Simulation summary

PdNiSi4 (palladium nickel silicide) (No. 166) by PBE => lowest ω_opt(Γ) (< 0 if imaginary) 72.36 1/cm